DFT results

Formula, Space group, Case, lab value, Theory, Remark, Result
cubic perovskite SrCoO3, Pm-3m, +1% biaxial strain in the (001) plane, "SrCoO3 (cubic perovskite, Pm-3m): ordered moment 2.5 μB (single crystal, for Co, high-pressure synthesis)", LAK, -, "near-Fermi-level density of states (DOS, window half-width ≈ 0.2 eV) 0.503 states/eV per atom; degree of spin polarisation around E_F -60.59 %; largest atomic spin magnetic moment 2.546 Bohr magnetons"
TaP (tantalum phosphide), P-6m2, -, -, PW91, -, "near-Fermi-level density of states (DOS, window half-width ≈ 0.2 eV) 0.158 states/eV per atom"
SnGe3, P3m1, +1.5% equibiaxial strain in (11-20), -, vdW-DF-cx, -, "near-Fermi-level density of states (DOS, window half-width ≈ 0.2 eV) 0.079 states/eV per atom; strain energy per atom 4.276 meV atom⁻¹; mean biaxial stress (tension positive) 1.613 GPa"
InPb4Te5, I4/mmm, -1% uniaxial deformation along [100], -, DFT (PBE), "doubtful: the k-mesh, or the interpolation on it, may be too coarse", "near-Fermi-level density of states (DOS, window half-width ≈ 0.2 eV) 0.162 states/eV per atom"
CuBi, R-3m, -, -, revPBE, -, "near-Fermi-level density of states (DOS, window half-width ≈ 0.2 eV) 0.469 states/eV per atom; mean Fermi velocity ⟨v_F⟩ 11.74 10⁵ m/s"
C15 MgZn2, Fd-3m, -, -, DFT (PBE), -, "near-Fermi-level density of states (DOS, window half-width ≈ 0.2 eV) 0.235 states/eV per atom"
TaN (tantalum nitride), P-62m, "(10-10) in-plane biaxial strain of +1.5%, no out-of-plane cell relaxation", -, r2SCAN+rVV10, -, "near-Fermi-level density of states (DOS, window half-width ≈ 0.2 eV) 0.090 states/eV per atom"
bcc indium, -, -, -, DFT (PBEsol), -, "near-Fermi-level density of states (DOS, window half-width ≈ 0.2 eV) 0.462 states/eV per atom; mean Fermi velocity ⟨v_F⟩ 15.13 10⁵ m/s"
MoZrS4, -, freestanding sheet, -, revPBE, doubtful, "near-Fermi-level density of states (DOS, window half-width ≈ 0.2 eV) 0.576 states/eV per atom"
NiAs-type cobalt(II) sulfide, P6_3/mmc, -, -, DFT (PBEsol), -, "near-Fermi-level density of states (DOS, window half-width ≈ 0.2 eV) 0.783 states/eV per atom; mean Fermi velocity ⟨v_F⟩ 3.144 10⁵ m/s"
Pd2IrPtGe4, Pm, -, -, optB88-vdW, -, "near-Fermi-level density of states (DOS, window half-width ≈ 0.2 eV) 0.324 states/eV per atom"
Hf4CN3, Cmmm, -0.5% equibiaxial strain in (001), -, DFT (PBE), -, "near-Fermi-level density of states (DOS, window half-width ≈ 0.2 eV) 0.271 states/eV per atom; strain energy per atom 1.001 meV atom⁻¹; mean biaxial stress (tension positive) -2.680 GPa"
NiCdPb8, C222, in the NiCdSn8 lattice, -, DFT (LDA), -, "near-Fermi-level density of states (DOS, window half-width ≈ 0.2 eV) 0.464 states/eV per atom"
hexagonal tungsten mononitride, P-6m2, -, -, DFT (PBE), -, "near-Fermi-level density of states (DOS, window half-width ≈ 0.2 eV) 0.514 states/eV per atom; mean Fermi velocity ⟨v_F⟩ 7.074 10⁵ m/s"
TlIn3SbBi3, Amm2, +1.5% equibiaxial strain in (001), -, DFT (r2SCAN), doubtful, "near-Fermi-level density of states (DOS, window half-width ≈ 0.2 eV) 0.321 states/eV per atom"
ScVMo2, P2/m, -1.5% biaxial strain in the (010) plane, -, optB88-vdW, -, "near-Fermi-level density of states (DOS, window half-width ≈ 0.2 eV) 1.055 states/eV per atom; mean Fermi velocity ⟨v_F⟩ 3.756 10⁵ m/s"
Ba2NiCdC6, Fm-3m, -, -, DFT (LDA), -, "near-Fermi-level density of states (DOS, window half-width ≈ 0.2 eV) 1.217 states/eV per atom; largest atomic spin magnetic moment 0.000 Bohr magnetons"
CuAuO2, R-3m, -, -, DFT (PBE), -, "near-Fermi-level density of states (DOS, window half-width ≈ 0.2 eV) 0.497 states/eV per atom; mean Fermi velocity ⟨v_F⟩ 3.243 10⁵ m/s"
MgReSbBi, I4/mmm, in the LiReSbBi lattice, -, DFT (r2SCAN), doubtful, "near-Fermi-level density of states (DOS, window half-width ≈ 0.2 eV) 0.705 states/eV per atom"
AgAl, P-6m2, +0.8% uniaxial strain along [0001], -, DFT (PBE), -, "near-Fermi-level density of states (DOS, window half-width ≈ 0.2 eV) 0.261 states/eV per atom; mean Fermi velocity ⟨v_F⟩ 9.936 10⁵ m/s; uniaxial stress σ (positive in tension) 1.033 GPa"
Si5C3, Pm, +1% uniaxial deformation along [100], -, GFN1-xTB (tight binding), -, "near-Fermi-level density of states (DOS, window half-width ≈ 0.2 eV) 0.126 states/eV per atom; strain energy per atom 1.009 meV atom⁻¹; uniaxial stress σ (positive in tension) 2.241 GPa"
Ti2PtAl5, P2, on the lattice of Ti2NiAl5, -, DFT (r2SCAN), -, "near-Fermi-level density of states (DOS, window half-width ≈ 0.2 eV) 0.512 states/eV per atom"
Heusler MnNi2Sn, -, -, -, DFT (PBEsol), -, "near-Fermi-level density of states (DOS, window half-width ≈ 0.2 eV) 0.658 states/eV per atom; mean Fermi velocity ⟨v_F⟩ 4.405 10⁵ m/s; degree of spin polarisation around E_F -27.73 %; largest atomic spin magnetic moment 3.466 Bohr magnetons"
VNbN2, P-3m1, -, -, DFT (PBEsol), -, "near-Fermi-level density of states (DOS, window half-width ≈ 0.2 eV) 0.441 states/eV per atom; mean Fermi velocity ⟨v_F⟩ 2.788 10⁵ m/s"